Calculated properties

Within binary-encounter-Bethe (BEB) theory on G0W0 levels//ωB97X-D3(BJ), gaseous SrI (name: strontium monoiodide) (remark: not checked against measurements) is found to have a total electron-impact ionization cross section at 50 eV of 12.0 Å², a total electron-impact ionization cross section at 70 eV of 11.0 Å², a total electron-impact ionization cross section at 100 eV of 9.54 Å², a total electron-impact ionization cross section at 200 eV of 6.46 Å², a total electron-impact ionization cross section at 500 eV of 3.37 Å² and a total electron-impact ionization cross section at 1000 eV of 1.95 Å².
Within HSE06 hybrid DFT, substitutional nitrogen (N_O) near the interface in an amorphous Al₂O₃-on-InGaZnO₄ stack, both layers amorphous (1.4 Å from interface 2 in a-Al₂O₃, coordinated by 3 Al) (remark: one site in one model; includes a wider rearrangement of the stack; not converged with the cell's size; an unsure charge correction; this method missed its lab check) is found to have a transition level above valence band of amorphous InGaZnO4 (+5/+4) of 1.34 eV, a transition level below conduction band of amorphous InGaZnO4 (+5/+4) of 1.29 eV, a transition level above valence band of amorphous Al2O3 (+5/+4) of 1.15 eV, a transition level below conduction band of amorphous Al2O3 (+5/+4) of 4.28 eV, a transition level above valence band of amorphous InGaZnO4 (+4/0) of 1.74 eV and a transition level below conduction band of amorphous InGaZnO4 (+4/0) of 0.89 eV.
Within rev-vdW-DF2, the SiH₂Cl₂ adsorbate on the silicon-terminated (101̄2) face of TaSi₂ already covered by 11.8 additional silicon atoms per square nanometer (slab area 1.53 × 10⁻¹⁴ cm² per cell) is found to have a Cl-Si bond length within the adsorbate of 2.06 Å and a longest Si-H bond length within the adsorbate of 1.49 Å.
Within r²SCAN ΔSCF on r²SCAN+rVV10 geometries, an O atom (bonded to C and Hf, and to Si of the surface) of intact adsorbed Hf(MeCp)2Me(OMe) on a-SiO₂ (4.1 F/nm²) (adsorbed at a surface density of 0.69 × 10¹⁴ per cm²) (remark: not checked against measurements; one small patch, and a learned potential made the glass; the surface is metastable, as it has a lower form; partly dissociated, with a bond stretched by over 18%) is found to have a core-level O 1s binding-energy shift (relative to O bonded to C and Hf in gaseous Hf(MeCp)2Me(OMe)) of 2.18 eV, an initial-state part of the O 1s shift (relative to O bonded to C and Hf in gaseous Hf(MeCp)2Me(OMe)) of 2.50 eV and a final-state (screening) part of the O 1s shift (relative to O bonded to C and Hf in gaseous Hf(MeCp)2Me(OMe)) of -0.32 eV.
Within r²SCAN ΔSCF on r²SCAN+rVV10 geometries, a surface O atom (bonded to H and Al, and to In of the adsorbate; 0.5 Å below the adsorbate-free surface's top heavy atom) beside the adsorbed product of the step O-H* + InMe3 → O-InMe2* + CH4 on am-Al₂O₃ with a surface OH concentration of 7.2 per nm² (adsorbed at a surface density of 0.90 × 10¹⁴ per cm²) (remark: its lab check passed, but had no case like this; one small patch, and a learned potential made the glass; the surface is metastable, as it has a lower form; the product may have lower forms) is found to have a core-level O 1s binding energy (from the vacuum level of the adsorbate-free surface, calibrated to one measured line) of 537.27 eV, a core-level O 1s binding-energy shift (relative to the substrate's own line) of 1.24 eV, an initial-state part of the O 1s shift (relative to the substrate's own line) of 0.68 eV and a final-state (screening) part of the O 1s shift (relative to the substrate's own line) of 0.56 eV.
The reaction Ge-Ge + H2 → Ge-H + H-Ge of one molecule with one Ge-Ge bond in amorphous GeSe (at one 2.7 Å bond picked for a low transition state, with the attacked Ge bonded to 3 Se and 1 Ge, and the leaving Ge to 2 Se and 2 Ge at angles of 101°, 113° and 127° to the bond, at the transition state) was studied in r²SCAN+rVV10 (remark: a learned potential made the glass; other bonds change too), where its Bader charge of the attacked Ge equals 0.70 e, its Bader charge of the leaving Ge equals 0.63 e, its Bader charge of the molecule's attacking H equals -0.06 e and its Bader charge of the transferred H equals 0.00 e.
the wet-etch reaction in which aqueous HF₂⁻ breaks the Ge-Ge bond of germanium modeled as a GeH₂(GeH₃)-GeH₃ cluster (no further explicit waters, etchant at 1 mol/L, direct path with no adduct) was studied in LC-ωPBE-D3(BJ)/SMD//B3LYP-D4 (remark: this method missed its lab check; with so few waters the separated reactants lie too high, so the etchant seems too reactive), where its Gibbs energy of the reactant complex relative to the separated reactants (25 °C) equals 26.3 kJ/mol, its Gibbs energy of the first transition state relative to the separated reactants (Ge-F forms and Ge-Ge breaks, 25 °C) equals 151.6 kJ/mol, its Gibbs energy of the intermediate relative to the separated reactants (with the bond broken and a new group on the center, 25 °C) equals 141.8 kJ/mol, its Gibbs energy of the second transition state relative to the separated reactants (H transfer, 25 °C) equals 138.4 kJ/mol and its Gibbs energy of the product complex relative to the separated reactants (25 °C) equals 41.8 kJ/mol.
An In atom (neighbours O at 2.13, 2.18, 2.18, 2.18, 2.19 and 2.29 Å; nearest metal In at 3.09 Å; 4.64 Å from the defect) at an O vacancy with one H 2.5 Å away (charge 0; as H on metal; the missing O was bonded to 3 In and 1 Zn; the metals nearest to the vacant site are In at 2.0 Å, In at 2.4 Å, In at 2.5 Å, In at 2.5 Å and Zn at 3.7 Å) in amorphous In-Zn oxide (In:Zn = 5:1) was studied in r2SCAN meta-GGA (remark: a learned potential made the glass; it may ionize in a larger cell; this form is never the stable one in HSE06), where its net s spin on the atom (in its PAW sphere) equals 0.002 electrons, its net p spin on the atom (in its PAW sphere) equals 0.000 electrons and its net d spin on the atom (in its PAW sphere) equals 0.001 electrons.
The reaction Sn-O + H2 → Sn-H + H-O of one molecule with one Sn-O bond in ZnSnO₃ (amorphous) (for one 1.96 Å bond chosen for a low-energy transition state, attacked Sn bonded to 5 O, leaving O bonded to 2 Zn and 1 Sn at 104° and 124° to that bond) was studied in r²SCAN+rVV10 (remark: a learned potential made the glass), where its computed gap of the cell at Γ (before the molecule comes) equals 1.24 eV and its computed gap of the cell at Γ (with the molecule beside it, before it reacts) equals 1.31 eV.
An ordered monolayer of the amine C10H6F17N (R-NH2 → RNH2*, R = 1H,1H,2H,2H-perfluorodecyl) on bare rutile SnO₂(110) was studied in BEEF-vdW on rev-vdW-DF2 geometries (remark: not checked against measurements; sensitive to the slab's thickness; a small difference, which magnifies errors), where its reaction energy per added molecule (on going from 1.86 to 2.33 per nm², negative if favourable) equals -2.5 eV and its reaction energy per added molecule (on going from 2.33 to 3.11 per nm², negative if favourable) equals -1.7 eV.
the surface reaction HCOOH* → COOH* + H* over Ru(0001) in the presence of 2.5 adsorbed acac groups per nm² (1.59 nm² cell, acac: acetylacetonate) was studied in rev-vdW-DF2 (remark: this method missed its lab check on clean surfaces' barriers; the saddle is mainly another motion than the bond's breaking), where its activation barrier from the adsorbed reactant equals 0.24 eV and its reverse activation barrier from the separately adsorbed products equals 1.01 eV.
the (001) surface of anatase TiO₂, initially clean, following adsorption of 7.0 HBr nm⁻² (periodic surface cell, 1.28 nm² in area) was studied in r²SCAN+rVV10 (remark: a rebuilt layer, which a real surface needn't reach; the starting surface has a lower form), where its number of broken back bonds in the cell equals 3.
Within r²SCAN+rVV10, an individual Ta atom on the (110) surface of Al (remark: this method missed its lab check on metal adatoms; the adatom is metastable, as it's lower once it enters or rearranges the surface) is found to have an adsorption energy from the free atom (negative if bound) of -6.138 eV.
Within rev-vdW-DF2, the dissociation of adsorbed CH₃CH₂OH into adsorbed CH₃CHOH and H on Mo(110) at an EtCp precoverage of 2.3 nm⁻² (slab area 1.75 × 10⁻¹⁴ cm² per cell) (remark: this method missed its lab check on clean surfaces' barriers; it binds differently on the clean surface; the clean surface's cell may differ in width) is found to have an energy of the transition state less that on the clean surface, both relative to the gas of 0.66 eV.
An O atom (bonded to 2 Ga and 2 Zn at 1.86 to 2.30 Å) in amorphous GaZnO_x (Ga/Zn = 1/5) (defect-free, melt-quenched sample 7) was studied in r²SCAN with semicore states (remark: such values missed their lab check; a learned potential made the glass), where its quadrupole coupling C_Q of ¹⁷O equals -3.51 MHz.
Within LAK on r²SCAN geometries, hexagonal GaN (P63mc) with Hf substituting for 2.78% of the Ga atoms (1.2×10²¹ cm⁻³) (periodically doped with neutral impurities, r2SCAN cell parameters from before doping, excluding SOC) (remark: not checked against measurements) is found to have a band velocity relative to the undoped band's (corrected for the array's band folding, at the Fermi surface) of 0.99, a spectral weight kept by the unfolded band (at the Fermi surface) of 97 %, a share of the band on Hf (at the Fermi surface) of 1.5 % and a share of the band on the replaced atom before doping (at the Fermi surface) of 1.0 %.